First-principles data

Ni-site Ag (Ag$_{\mathrm{Ni}}$) in C15 ZrNi$_2$ (sublattice concentration 1/16) was studied in RPBE, where its density of electronic states g(E) within roughly 0.4 eV on either side of the Fermi level equals 1.032 states/eV per atom. Within GFN1-xTB (tight binding), Si-site As (As$_{\mathrm{Si}}$) (site 5 of 11) in trigonal Pb1 Si11 (P3m1, No. 156) (sublattice concentration 1/44) is found to have a density of electronic states g(E) within roughly 0.4 eV on either side of the Fermi level of 0.241 states/eV per atom. Within PBEsol, trigonal Ni1 Ru2 (P$\bar{3}$m1, No. 164) is found to have a density of electronic states g(E) within roughly 0.4 eV on either side of the Fermi level of 1.299 states/eV per atom. Within r2SCAN+rVV10, ZrWSe2Te2 (P3m1) is found to have a density of electronic states g(E) within roughly 0.4 eV on either side of the Fermi level of 0.391 states/eV per atom. A neutral Cu vacancy (V$_{\mathrm{Cu}}$) (6-fold site) in tetragonal Cu8 Mg3 Pd1 (P$\bar{4}$m2, No. 115) (24 atoms per supercell) was studied in PBEsol, where its density of electronic states g(E) within roughly 0.4 eV on either side of the Fermi level equals 0.350 states/eV per atom. Within r2SCAN, a neutral Nb vacancy (V$_{\mathrm{Nb}}$) in cubic F6 Nb1 Zr1 (Fm$\bar{3}$m, No. 225) (32 atoms per supercell) (remark: doubtful) is found to have a density of electronic states g(E) within roughly 0.4 eV on either side of the Fermi level of 0.648 states/eV per atom. Within MS2, tetragonal Cd1 Ni4 O8 Zn1 (I$\bar{4}$m2, No. 119) is found to have a density of electronic states g(E) within roughly 0.4 eV on either side of the Fermi level of 0.335 states/eV per atom, a spin polarization around the Fermi energy of 99.96 % and a maximum spin magnetic moment on a single atom of 0.954 μB. W-site vanadium (next to 3 S and 3 Se) in trigonal Nb2 S5 Se3 W2 (P3m1, No. 156) (with 12.5% vanadium) was studied in PBE+D3(BJ), where its density of electronic states g(E) within roughly 0.4 eV on either side of the Fermi level equals 0.441 states/eV per atom. Within PBEsol, Fe-site Mn (Mn$_{\mathrm{Fe}}$) in orthorhombic B2 Fe1 Ni1 (Pmn2$_1$, No. 31) (with 12.5% manganese) is found to have a density of electronic states g(E) within roughly 0.4 eV on either side of the Fermi level of 0.543 states/eV per atom, a spin polarization around the Fermi energy of -24.27 %, a cell spin magnetic moment of 3.664 μB and a maximum spin magnetic moment on a single atom of 1.080 μB. trigonal tantalum disilicide (TaSi$_2$) (P3$_2$12, No. 153) was studied in PBEsol, where its density of electronic states g(E) within roughly 0.4 eV on either side of the Fermi level equals 0.307 states/eV per atom. Within r2SCAN, GaAl3As4 (C2/m) (under -1.2% of biaxial strain in the (11-20) plane) is found to have a density of electronic states g(E) within roughly 0.4 eV on either side of the Fermi level of 0.241 states/eV per atom. Within r2SCAN, Ga substituting for Al in Re3Al (Cmcm) (1 in 6) is found to have a density of electronic states g(E) within roughly 0.4 eV on either side of the Fermi level of 0.613 states/eV per atom. A neutral W vacancy (V$_{\mathrm{W}}$) in hexagonal S4 W1 Zr1 (P$\bar{6}$m2, No. 187) (24 atoms per supercell) was studied in GFN1-xTB (tight binding) (remark: doubtful: it relaxed to a cell whose proportions differ from the given one's by over 8%), where its density of electronic states g(E) within roughly 0.4 eV on either side of the Fermi level equals 0.535 states/eV per atom. Cl-site Se (Se$_{\mathrm{Cl}}$) in trigonal Br3 Cl3 Hf1 Zr1 (P31m, No. 157) (with 16.7% selenium) was studied in PBE+D3(BJ), where its density of electronic states g(E) within roughly 0.4 eV on either side of the Fermi level equals 0.134 states/eV per atom. Within PBEsol, MgLiNiIn (I-4m2) is found to have a density of electronic states g(E) within roughly 0.4 eV on either side of the Fermi level of 0.401 states/eV per atom and a ΔE$_{mix}$ vs. Fm$\bar{3}$m MgNi$_2$In and Fm$\bar{3}$m MgLi$_2$In of -36.92 meV per atom. A neutral C vacancy (V$_{\mathrm{C}}$) (site 1 of 2) in hexagonal tantalum(IV) carbide (TaC) (P6$_3$mc, No. 186) (32 atoms per supercell) was studied in PW91, where its density of electronic states g(E) within roughly 0.4 eV on either side of the Fermi level equals 0.425 states/eV per atom. tetragonal Li1 Pd2 Tl1 (I4/mmm, No. 139) was studied in PBE, where its density of electronic states g(E) within roughly 0.4 eV on either side of the Fermi level equals 0.281 states/eV per atom. A neutral Mo vacancy (V$_{\mathrm{Mo}}$) in A15 trimolybdenum silicide (32 atoms per supercell) was studied in LDA, where its density of electronic states g(E) within roughly 0.4 eV on either side of the Fermi level equals 0.529 states/eV per atom. Within PBE+D3(BJ), Se-site I (I$_{\mathrm{Se}}$) (site 2 of 3) in trigonal S1 Se3 Ta1 W1 (P3m1, No. 156) (sublattice concentration 1/12) is found to have a density of electronic states g(E) within roughly 0.4 eV on either side of the Fermi level of 0.280 states/eV per atom. P substituting for Ge (site 5 of 7) in Ge7C (P3m1) (1 in 28) was studied in rev-vdW-DF2, where its density of electronic states g(E) within roughly 0.4 eV on either side of the Fermi level equals 0.157 states/eV per atom. A neutral Li vacancy (next to 4 Ge and 4 Li) in Li2AuGe (F-43m) (32-atom cell) was studied in PBE+D3(BJ), where its density of electronic states g(E) within roughly 0.4 eV on either side of the Fermi level equals 0.264 states/eV per atom. Within r2SCAN+rVV10, orthorhombic Co2 Hf3 Si3 (Cmcm, No. 63) is found to have a density of electronic states g(E) within roughly 0.4 eV on either side of the Fermi level of 0.660 states/eV per atom. Within PW91, tetragonal Mg1 O4 Ti2 (I4$_1$/amd, No. 141) is found to have a density of electronic states g(E) within roughly 0.4 eV on either side of the Fermi level of 0.587 states/eV per atom. N-site O (O$_{\mathrm{N}}$) in rhombohedral C1 Hf1 N1 Sc1 (R3m, No. 160) (with 25% oxygen) was studied in PBEsol, where its density of electronic states g(E) within roughly 0.4 eV on either side of the Fermi level equals 0.120 states/eV per atom. Within PBE, Nb-site Ti (Ti$_{\mathrm{Nb}}$) (site 2 of 2) in orthorhombic Al12 Nb3 Ta1 (Pmmm, No. 47) (sublattice concentration 1/6) is found to have a density of electronic states g(E) within roughly 0.4 eV on either side of the Fermi level of 0.208 states/eV per atom. orthorhombic Cd4 Mg1 Pd1 Pt1 Zn1 (Fmm2, No. 42) was studied in r2SCAN, where its density of electronic states g(E) within roughly 0.4 eV on either side of the Fermi level equals 0.346 states/eV per atom. hexagonal Si2 Ta1 Ti1 (P$\bar{6}$m2, No. 187) was studied in r2SCAN+SOC, where its density of electronic states g(E) within roughly 0.4 eV on either side of the Fermi level equals 0.456 states/eV per atom. Within PBE, tetragonal C4 Hf1 Nb1 Ta2 (I4/mmm, No. 139) is found to have a density of electronic states g(E) within roughly 0.4 eV on either side of the Fermi level of 0.283 states/eV per atom. Within PBE, O-site P (P$_{\mathrm{O}}$) (next to 2 Ru and 1 W) in orthorhombic O4 Ru1 W1 (Cmmm, No. 65) (with 25% phosphorus) is found to have a density of electronic states g(E) within roughly 0.4 eV on either side of the Fermi level of 0.423 states/eV per atom. Within r2SCAN, tetragonal C2 Hf1 Zr1 (P4/mmm, No. 123) is found to have a density of electronic states g(E) within roughly 0.4 eV on either side of the Fermi level of 0.127 states/eV per atom. A neutral Li antisite on the Ag site (Li$_{\mathrm{Ag}}$) in Heusler LiAg$_2$Sn (Fm$\bar{3}$m, No. 225) (32 atoms per supercell) was studied in PBEsol, where its density of electronic states g(E) within roughly 0.4 eV on either side of the Fermi level equals 0.223 states/eV per atom. P substituting for Se (site 2 of 3) in TaMoSSe3 (P3m1) (16.7% P) was studied in PBE+D3(BJ), where its density of electronic states g(E) within roughly 0.4 eV on either side of the Fermi level equals 0.421 states/eV per atom.